Computed values

The reaction Si-CH3 + H2O → Si-OH + CH4 of one molecule with one Si-CH3 bond in low-k organosilicate glass (SiCOH) with a 2:3 CH3:Si ratio (Si$_{27}$C$_{18}$O$_{45}$H$_{54}$ supercell) (attack at the Si of one SiO3C1 unit, 1.83 Å bond picked for low saddle-point energy, leaving C attached to 3 H and 1 Si at 111°, 111° and 111° to this bond) was studied in PBE0-D3(BJ) on r2SCAN+rVV10 geometries (remark: barely checked against measurements; the glass is a bond-switching model; probably about 0.2 eV too low, to judge by coupled cluster on molecules), where its E$_{TS}$ (vs. free gas + empty glass) equals 1.69 eV and its activation barrier ΔE‡ referenced to the molecule's most stable precursor state at the bond equals 2.00 eV.
an adatom of F on free-standing monolayer 1T-ZrS2 was studied in HSE06, where its stable charge state at midgap Fermi level equals -1 e, its most positive stable charge state equals 1 e and its smallest stable q (signed) equals -1 e.
a free-standing (010) film of 6 cation layers cut from monoclinic (P21/c) Hf0.5Zr0.5O2 (Hf and Zr in alternate planes, with 1 HF taken up on each face per 27 Å² cell) was studied in r2SCAN+rVV10 (remark: not checked against measurements), where its vertical distance from cation layer 1 to cation layer 2, counted from the surface and averaged over the upper and lower faces equals 2.606 Å, its vertical distance from cation layer 2 to cation layer 3, counted from the surface and averaged over the upper and lower faces equals 2.613 Å and its vertical distance from cation layer 3 to cation layer 4, counted from the surface and averaged over the upper and lower faces equals 2.601 Å.
Within scalar-relativistic LDA, an isolated neutral Si–S atom pair (lowest state found, referenced to the free atoms) (remark: not checked against measurements) is found to have a V(r = 0.9 Å) of 88.10 eV, a V(r = 1 Å) of 58.63 eV, a V(r = 1.1 Å) of 37.26 eV, a V(r = 1.2 Å) of 21.60 eV, a V(r = 1.3 Å) of 10.59 eV and a V(r = 1.4 Å) of 3.206 eV.
Within B3LYP-D4/C-PCM, the first transition state in the aqueous oxidation of the Si-Si bond of SiH(SiH3)2-SiH3 (a cluster model of silicon) by H2O2 with F⁻ (3 further explicit waters, etchant at 1 mol/L, its parts already together, multistep oxidation; at this point: Si-O forms and 2 H transfers) is found to have a r(Si–Si_leaving) of 2.350 Å and a magnitude of the imaginary frequency ν‡ of 173 cm-1.
Within RPBE//rev-vdW-DF2, CH2C(C)CH2 adsorbed on Ru(10-15) (remark: the same calculation in rev-vdW-DF2 missed its lab check) is found to have a ΔE$_{form}$ (ref. CH$_{4}$(g) and H$_{2}$(g)) of 3.67 eV.
A C atom (in C3H8ClOSi; bonded to 2 H, C and Si) of the adsorbed product of the step O-Si(nPr)Cl2* + H2O → O-Si(nPr)Cl(OH)* + HCl (earlier: Si(nPr)Cl3 binds at O-H and loses Cl as HCl) on (101) surface of α-cristobalite SiO$_{2}$ with a single-silanol density of 4.9 nm⁻² (0.61 nm⁻² coverage) was studied in r2SCAN+rVV10 (remark: the product may have lower forms), where its shortest C-H bond distance equals 1.09 Å, its d$_{max}$(C–H) equals 1.10 Å, its internuclear distance of the carbon-carbon bond equals 1.54 Å, its r(C-Si) equals 1.84 Å and its height relative to the topmost heavy atom of the surface before adsorption equals 2.2 Å.
the aqueous conversion of [Ni(C2H4NO2)2(H2O)2] (octahedral, triplet, ligand bound by 2 amine N and 2 carboxyl O) to [Ni(C2H4NO2)2] (square planar, singlet, ligand bound by 2 amine N and 2 carboxyl O) (balanced by liquid water; ligand, in any protonation state: glycinate) was studied in r2SCAN-D4/SMD//B3LYP-D4 with no outer waters (remark: not checked against measurements), where its ΔG⦵ at 25 °C equals 29.2 kJ mol⁻¹.
A surface Ir atom (bonded to 9 Ir, and to Cl and Mo of the adsorbate; 0.1 Å above the adsorbate-free surface's top heavy atom; one of 2 alike) beside intact adsorbed MoCl5 on bare Ir(111) (coverage 0.98 per nm²) was studied in PBEsol ΔSCF on r2SCAN+rVV10 geometries (remark: its lab check passed, but had no case like this; may be in another magnetic state), where its binding energy of the Ir 4f7/2 photoemission line (zero at the Fermi level, calibrated using one measured line) equals 60.58 eV and its Ir 4f7/2 BE shift from the substrate signal equals -0.23 eV.
Within LC-ωPBE-D3(BJ)/SMD//B3LYP-D4, the aqueous cleavage of the Sn-O bond of Sn(OH)3-OSn(OH)3 (a cluster model of SnO2) by HF2⁻ (no further explicit waters, etchant at 1 mol/L, a path on which the metal first binds the new group) (remark: this method missed its lab check; the metal has fewer neighbors than in many solids, so may react far more easily than its film; the metal may hold too few waters; with so few waters the separated reactants lie too high, so the etchant seems too reactive; ωB97M-V's barriers on metals are below measured ones; forms with a further bridge, which can be much lower, were left out) is found to have an activation free energy at 25 °C (largest rise from the reactants or any earlier minimum, on or off the pathway) of 107.1 kJ mol⁻¹ and a log10 of the reaction rate per bond in 1/s from the Eyring equation at 25 °C with 1 M etchant of -6.0.
the gas-phase reaction AsH2(SiMe3) → AsH2 + SiMe3 was studied in a collision-limit estimate on r2SCAN-D4//PBE0-D3(BJ) (remark: not checked against measurements), where its log10 of an upper bound on the high-pressure rate constant in s⁻¹ at 200 °C equals -12.0, its log10 of an upper bound on the high-pressure rate constant in s⁻¹ at 300 °C equals -6.8 and its log10 of an upper bound on the high-pressure rate constant in s⁻¹ at 400 °C equals -3.2.
an isolated neutral W–Re atom pair (lowest unrestricted SCF solution located) was studied in scalar-relativistic r2SCAN, where its ⟨S²⟩ value at R = 1 Å equals 1.26, its ⟨S²⟩ value at R = 1.1 Å equals 1.20, its ⟨S²⟩ value at R = 1.2 Å equals 0.76, its ⟨S²⟩ value at R = 1.3 Å equals 0.75, its ⟨S²⟩ value at R = 1.4 Å equals 0.76 and its ⟨S²⟩ value at R = 1.5 Å equals 0.76.
Within r²SCAN, Pb solute at the Σ5(310)[001] STGB in fcc Au (one segregated atom for every 0.54 nm² of boundary) (remark: not checked against measurements) is found to have an E$_{seg}$^FS (substitutional site in bulk Au → most stable site on either fracture surface, negative = bound) of -1.58 eV.
gaseous Ru(C4H6)(CO)2 (name: (butadiene)dicarbonylruthenium) was studied in ωB97X-D3(BJ), where its ZPE equals 2.891 eV.
Within HSE06 ΔSCF on r2SCAN+rVV10 geometries, a Si atom (in Cl5Si2; bonded to 3 Cl and Si) of the adsorbed product of the step O-H* + Si2Cl6 → O-Si(SiCl3)Cl2* + HCl (SiCl3 = trichlorosilyl) on amorphous InGaZnO4 with 6.9 OH per nm² (coverage 0.86 per nm²) (remark: not checked against measurements; one small patch, and a learned potential made the glass; the surface is metastable, as it has a lower form; the product may have lower forms) is found to have a chemical shift ΔE$_{b}$ of the silicon 2p3/2 binding energy relative to silicon bonded to 3 chlorine atoms and to silicon in Si$_{2}$Cl$_{6}$ vapour of -1.23 eV.
Within ωB97M-V//r2SCAN+rVV10, the reaction SiCl4(g) + H* → SiCl3* + HCl(g) (exchange with a surface group; the two bonds swap partners) at a surface Ge atom next to Ge on H-covered Si(001)-2×1 (2.36 nm² surface cell) (remark: not checked against measurements) is found to have an adsorption energy of the reactant before it reacts (negative values mean binding) of -0.37 eV and a reaction energy ΔE, separated reactants → separated products of 0.22 eV.
H2O adsorbed on a full inhibitor layer of ethanol (bound by EtOH + OH* → C2H5O* + H2O; 4.1 per nm²) on amorphous TiO2 with 4.1 OH per nm² (1.46 nm² cell) was studied in transition-state theory on ωB97M-V//r2SCAN+rVV10 (remark: r2SCAN+rVV10 missed its lab check on layers' densities and losses; one patch of a glass that a learned potential made), where its activation energy for molecular desorption from the Arrhenius equation at 250 °C equals 0.74 eV, its log10 of the rate constant for non-dissociative desorption in s⁻¹ at 150 °C equals 7.9, its log10 of the rate constant for non-dissociative desorption in s⁻¹ at 250 °C equals 9.6, its log10 of the rate constant for non-dissociative desorption in s⁻¹ at 350 °C equals 10.7 and its log10 of the rate constant for non-dissociative desorption in s⁻¹ at 450 °C equals 11.5.
Within HSE06 on r2SCAN+rVV10 geometries, antipolar orthorhombic (Pbca) HfO2 with Sn on 3.12% of the cation sites and uncompensated vacancies on 3.12% of the O sites (stress-free, one quasi-random Hf31SnO62 cell) (remark: not checked against measurements) is found to have a calculated VBM–CBM gap (counting any defect levels) of 2.45 eV.
A monovacancy complexed with an interstitial O atom in diamond-cubic Ge (Fd-3m) (minimum-energy configuration at every charge state) was studied in HSE06, where its lowest eigenvalue of the elastic dipole tensor in charge state 0 (positive for lattice expansion) equals -12.2 eV, its P$_{2}$ (q = 0), elastic dipole tensor eigenvalue with P$_{1}$ ≤ P$_{2}$ ≤ P$_{3}$ (positive for expansion) equals -11.2 eV and its elastic dipole tensor, max. principal value (q = 0, > 0 for expansion) equals 3.8 eV.
Within r2SCAN on HSE06 geometries, an interstitial N atom in monoclinic ZrO$_{2}$ (P2$_{1}$/c) (charge +2, spin 1/2, about C1 symmetry, nucleus: Zr with 7 O at 2.02 to 2.26 Å and 1 N at 2.61 Å, 2.61 Å from the atom with the most spin) (remark: the isotropic part is numerically unsure by about 3 MHz; the isotropic part lacks core polarization; in a test radical the isotropic part was over 25% off the all-electron value) is found to have a ⁹¹Zr isotropic hyperfine coupling constant of -8.05 MHz.
the acid dissociation equilibrium C$_{2}$H$_{5}$NO$_{2}$ ⇌ H⁺ + C$_{2}$H$_{4}$NO$_{2}$⁻ in aqueous solution (ligand, in any protonation state: acetohydroxamate) was studied in LC-ωPBE-D3(BJ)/SMD//B3LYP-D4 with no outer waters and a literature proton hydration energy (remark: the same calculation in ωB97M-V/SMD missed its lab check; the method's mean absolute error on like measurements is 3.8 log units), where its acidity constant pK_a at 25 °C equals 16.4.
Within ωB97M-V/C-PCM//B3LYP-D4, the aqueous cleavage of the Si-N bond of Si(OSi(OH)3)(OH)2-NHSiH3 (a cluster model of nitride with silica on it) by HF2⁻ (3 added explicit waters, c(etchant) = 1 mol/L, along the associative path) (remark: this method missed its lab check) is found to have a free energy of the pre-reaction complex with respect to the isolated reactants at 25 °C of 10.3 kJ mol⁻¹, a ΔG‡(TS1) vs. separated reactants (Si–F formation, 25 °C) of 34.8 kJ mol⁻¹, a Gibbs free energy of the first intermediate (adduct) relative to the separated reactants at 25 °C of 15.1 kJ mol⁻¹, a Gibbs free energy of TS2 (2 H transfers) relative to the separated reactants at 25 °C of 47.4 kJ mol⁻¹, a ΔG(separated reactants → adduct Int2) at 25 °C of -13.5 kJ mol⁻¹ and a Gibbs free energy change from the isolated reactants to transition state 3 (silicon–nitrogen bond scission) at 25 °C of -5.2 kJ mol⁻¹.
Within PBE0-D3(BJ), the gas-phase reaction AlMe2(OiPr) → AlHMe2 + Me2CO (remark: not checked against measurements) is found to have a reaction enthalpy at 298 K of 189.8 kJ mol⁻¹ and a reaction entropy at 298 K and 1 bar of 172 J/(mol K).
lutetium ruthenium germanide (Lu$_{3}$Ru$_{2}$Ge$_{3}$) (Cmcm) (structure optimized with r2SCAN, axes chosen so that c > b > a) was studied in LAK + Boltzmann transport with a constant relaxation time (remark: the same calculation in r2SCAN missed its lab check on Hall coefficients for a constant mean free path; so anisotropic that a polycrystal's value can lie far from the mean), where its weak-field ordinary Hall coefficient at 295 K with the magnetic field along the a axis equals 9.86 ×10⁻¹⁰ m³/C, its ordinary Hall coefficient R$_{0}$ at 295 K in a weak field parallel to b (negative for electron-like carriers) equals 10.5 ×10⁻¹⁰ m³/C, its low-field ordinary Hall coefficient R$_{H}$ at 295 K for B ∥ c equals 8.95 ×10⁻¹⁰ m³/C and its orientation-averaged normal Hall coefficient at 295 K (low field, negative for n-type conduction) equals 9.76 ×10⁻¹⁰ m³/C.